Simulation summary

* Nb2Se9(001)/ZnFe2O4(100): r²SCAN+rVV10 interface separation energy 1.21 J/m2, shortest nearest-neighbor distance across the interface 1.96 Å, interface dipole potential step ΔV -0.44 eV
* Ba3SiO5(110)/BiNbO4(010): r²SCAN+rVV10 interface separation energy 1.54 J/m2, shortest nearest-neighbor distance across the interface 2.14 Å, interface dipole potential step ΔV -1.34 eV